First-principles data

The (110) surface of V2MoPd in P4/mmm (6.5 Å film) was studied in PBEsol, where its work function Φ equals 4.74 eV.
Within r2SCAN, a (10$\bar{1}$0) slab of CoSn$_8$ in P$\bar{6}$2m (20.8 Å film) is found to have a work function Φ of 4.34 eV.
Within PBEsol, the (11-20) surface of BaAgZn2 in R-3m (4.5 Å film) is found to have a work function Φ of 3.11 eV.
A (111) slab of Sc$_6$In$_2$O in Fm$\bar{3}$m (5.1 Å film) was studied in LDA, where its work function Φ equals 4.08 eV.